Computed values

With DFT (r2SCAN), we obtain for SnSi8C (Cm) a mean nearest-neighbour distance of Si of 2.251 Å.
With DFT (r2SCAN), we obtain for Sn2SiGe5C2 (Cm) a mean nearest-neighbour distance of Si of 2.351 Å and a mean nearest-neighbour distance of Ge of 2.181 Å.